| compound | symmetry | system | method | remark | result |
|---|---|---|---|---|---|
| Ni | Fm-3m | S migration by the interstitial mechanism, ferromagnetic, at the highest saddle for diffusion in three dimensions, S next to 6 Ni | RPBE | - | Bader charge of S -0.52 e; Bader volume of S 12.0 Å³; magnetic moment of S 0.01 μB; change in total magnetic moment from the perfect crystal -3.5 μB |
| Ni3Al | Pm-3m | interstitial sulfur diffusion, at the highest saddle for diffusion in three dimensions, S next to 5 Ni and 2 Al, host Ni displaced off the lattice sites | r²SCAN | run without spin, though r2SCAN would give the crystal moments | Bader charge of S -0.89 e; Bader volume of S 13.4 Å³ |
| 2H-MoS2 | P63/mmc | Cl on S's site next to Re on Mo's site, 2H polytype, at the measured lattice, charge 0 | r²SCAN | - | Bader charge of S (mean over 2 atoms 4.5 Å from the defect's centre) -0.61 e |